HSE gives Sn at the As position (site 2 of 6) in In₆AlAs₆Sb (Cm, monoclinic) (1 in 18) a calculated HOMO-LUMO gap of 0.000 eV. GGA-PBEsol predicts that the (100) surface of SrSnS2 (P21/m) (12.6 Å film) has an ionization potential (IP) of 4.52 eV. TASK gives a neutral Ba vacancy in Ba2SrAl2As4 (P-1) (36-atom cell) a calculated maximum bandgap in the neighbourhood of the Fermi energy of 1.269 eV and a calculated HOMO-LUMO gap of 0.000 eV. GGA-PBEsol predicts that Mg₃ZnIn (C2/m, monoclinic) (remark: without LO-TO splitting) has a highest-frequency Γ mode without LO–TO splitting of 264 cm⁻¹.